PBEsol gives a random distribution of Ru on the Al sublattice of AlRu in Pm3̄m (11.8 per 100 lattice sites, i.e. 24% of the Al sublattice, ferromagnetic initialization) a shortest distance from Al to the nearest Al of 2.81 Å, a shortest distance from Al to the nearest Ru of 2.46 Å and a shortest distance from Ru to the nearest Ru of 2.47 Å.